DFT results

Crystal	Space group	Case	Method	Remark	Surface energy γ [J m-2]
La2RhAs2	P63/mmc	(10-10) surface, 11.0 Å film	HSE12	doubtful: it includes the strain energy of another functional's geometry	1.27
hexagonal titanium gold gallium carbide (Ti4AuGaC2)	P-6m2	(11-20) surface, 7.6 Å thick	GGA-PBEsol	-	2.41
(001)-oriented tetragonal Mg-Bi compound Mg8Bi surface	I4/mmm	8.9 Å thick	MS-PBEl	doubtful: it includes the strain energy of another functional's geometry	0.67
(110)-oriented monoclinic Ir3Se2Te4 surface	C2/m	15.4 Å thick	N12	doubtful: it includes the strain energy of another functional's geometry	1.02
(110)-oriented monoclinic Sr-Mg-Bi compound SrMg2Bi2 surface	C2/m	9.0 Å thick	WC	doubtful: it includes the strain energy of another functional's geometry	0.45
hexagonal lanthanum gallium antimonide (La6GaSb2)	P-62m	(10-10) surface, 7.4 Å thick	HISS	doubtful: it includes the strain energy of another functional's geometry	0.85
(110)-oriented cubic Rh-Pd-Ni-Al compound RhPdNiAl surface	F-43m	6.3 Å thick	HSE	doubtful: it includes the strain energy of another functional's geometry	1.33
(110)-oriented monoclinic Pd-Ag compound Pd5Ag2 surface	C2/c	9.0 Å thick	r²SCAN	-	1.55
rhombohedral titanium indium sulfide (Ti3InS6)	R-3	(11-20) surface, 8.7 Å thick	r2SCAN+D3(BJ)-ATM	-	0.55
tetragonal iridium cobalt germanide (IrCoGe2)	P4/mmm	(110) surface, 6.2 Å thick	r²SCAN	doubtful: it includes the strain energy of another functional's geometry	0.68
(10-10)-oriented beta-TeO3 surface	-	7.2 Å thick	SevenNet-l3i5 (machine-learned potential)	-	0.98
Tb2O2Te	I4/mmm	(101) surface, 3.7 Å film	GGA-PBEsol	-	0.80